Computed values

We ran r2SCAN+rVV10 on Pm-3m BaSnO3(100) on P63/mmc AgAlO2(10-10), fit 2 and found that its work of separation is 1.05 J/m², its minimum atom–atom distance between film and substrate is 1.98 Å and its interface dipole is -0.482 eV. We ran r2SCAN+rVV10 on molybdenum trioxide (100) grown on indium nitride (10-10) and found that its work of separation is 0.542 J/m², its minimum atom–atom distance between film and substrate is 2.25 Å and its interface dipole is 1.42 eV. We ran r2SCAN+rVV10 on titanium(0001) grown on lithium niobite (0001) (remark: this method failed a lab check: work of separation) and found that its work of separation is 0.922 J/m². We ran r2SCAN+rVV10 on sodium fluoride (100) grown on ErNiSb(110), coincidence cell 2 and found that its work of separation is 0.653 J/m², its minimum atom–atom distance between film and substrate is 2.26 Å and its interface dipole is -2.42 eV.